| formula | symmetry | system | method | remark | result | lab value |
|---|---|---|---|---|---|---|
| BiAuEu | P63/mmc | at the lattice parameters of EuCuBi | r2SCAN meta-GGA | doubtful: the average over energy may be far from the value at the Fermi level itself, and can even change the other way | DOS near E_F (about ±0.2 eV) 0.625 states/eV per atom; spin polarisation of the electronic states near the Fermi level 94.99 % | - |
| TaS2H | R3m | - | r²SCAN+D3(BJ) | - | ΔE_f -1.07 eV per atom | - |
| ZrHf2SiC4 | P3m1 | P3m1 ordered phase, 10% dissimilar pairs | DFT (PBEsol) | - | energy relative to the P3m1 ordering with 20% unlike pairs 0.508 meV atom⁻¹ | - |
| Y6Mg2N | Fm-3m | under biaxial strain of -2.4% in the (001) plane, other dimensions fixed | MACE-MPA-0 (machine-learned potential) | - | E_strained − E_unstrained 10.90 meV atom⁻¹; average in-plane normal stress (+ tensile, − compressive) -2.813 GPa | - |
| InGeS3 | C2/m | - | rev-vdW-DF2 | - | average volume per atom 22.8 Å³/atom | - |
| Co2NiAl5 | R-3m | at 3 GPa | DFT (PBEsol) | - | relative change in volume ΔV/V_0 -2.442 % | - |
| Ga3Sr4Si | Pmm2 | - | PET-MAD-S 1.6 (machine-learned potential) | - | ΔE_f -0.53 eV per atom | - |
| Co7Rh5 | P3m1 | - | PBEsol+SOC | - | computed band gap 0.00 eV | - |
| Fe4ZnGa3 | R-3m | - | DFT (PBEsol) | - | computed band gap 0.00 eV | - |
| NaHS | P21/m | at the lattice parameters of NaHSe | DFT (PBEsol) | - | Θ_D (elastic) 179.1 K | - |
| BAl3AsSb3 | P3m1 | - | r2SCAN meta-GGA | - | average volume per atom 25.7 Å³/atom | - |
| RbAsS3 | Immm | - | M06-SX | doubtful | hole conductivity effective mass (directional harmonic mean) 1.141 m_0 | - |
| CuKRbP | P21/m | - | PET-OMat-S (machine-learned potential) | without LO-TO splitting | top zone-centre optical mode 328 cm-1 | - |
| thortveitite-type Sc2Ge2O7 | C2/m | - | BEEF-vdW | - | average volume per atom 13.0 Å³/atom | - |
| TaCs3Se4 | I-42m | under 1.5 GPa | PET-OMat-S (machine-learned potential) | - | average volume per atom 47.2 Å³/atom | - |
| Ti2ZrGeO8 | Cm | - | DFT-LDA | doubtful: it includes the strain energy of another functional's geometry | ΔE_f -3.10 eV per atom | - |
| PbGe3C2 | P3m1 | - | DFT (PBEsol) | - | average volume per atom 17.7 Å³/atom | - |
| PtAgKF6 | P312 | under biaxial strain of +2% in the (0001) plane, other dimensions fixed | DFT (PBEsol) | - | median of the energy distribution of optical transitions 6.854 eV; E_strained − E_unstrained 2.437 meV atom⁻¹; average in-plane normal stress (+ tensile, − compressive) 1.651 GPa | - |
| TiNi austenite | - | - | MACE-MPA-0 (machine-learned potential) | - | bulk elastic modulus 139 GPa | bulk modulus 140 GPa (B2) |
| Ru7Pt | P-6m2 | - | DFT-LDA | - | DOS near E_F (about ±0.2 eV) 0.865 states/eV per atom | - |
| Sn2Ge3Se5 | Immm | +1.5% isotropic strain within the (001) plane | DFT (PBEsol) | - | average volume per atom 23.8 Å³/atom | - |
| C8H6N2O2Te4 | P-1 | under 2 GPa | rVV10 | - | average volume per atom 13.1 Å³/atom | - |
| MgInSnSb | P4mm | on the lattice of MgInSnBi | TM | - | ⟨v_F⟩ 9.272 10⁵ m/s | - |
| Cd5BeTe6 | P3m1 | +1.2% isotropic strain within the (11-20) plane | HSE06 hybrid DFT | - | computed band gap 1.55 eV | - |
| Cu3Cr | Pm-3m | at the lattice parameters of CrIr3 | r2SCAN meta-GGA | - | elastic tensor component C12 66.54 GPa; elastic tensor component C44 53.92 GPa; highest spin moment of any atom 3.836 μ_B; VRH Poisson's ratio 0.300; longitudinal wave velocity of the polycrystalline aggregate 4.247 km s⁻¹; polycrystalline shear wave velocity 2.272 km s⁻¹ | - |
| In2CuPSe2 | I-4m2 | - | HISS | - | computed minimum direct band gap 1.202 eV | - |
| FePtF6 | R-3 | - | r2SCAN meta-GGA | - | magnetization M 0.50 Bohr magnetons per atom | - |
| orthorhombic NiGe | Pnma | -1% biaxial strain in the (001) plane | r2SCAN meta-GGA | - | computed band gap 0.00 eV | - |
| TiVAs2 | Pmc21 | - | MACE-MPA-0 (machine-learned potential) | without LO-TO splitting | top zone-centre optical mode 219 cm-1 | - |
| LiH3NBr | P21 | - | HSE06+D3 | - | electron band mass 0.44 m_0 | - |
| SiNH6F | R3m | - | PET-OMat-S+D3(BJ) (machine-learned potential) | - | average volume per atom 9.9 Å³/atom | - |
| La4NiPdSn8 | Cm | - | SOGGA | doubtful: it includes the strain energy of another functional's geometry | ΔE_f -0.78 eV per atom | - |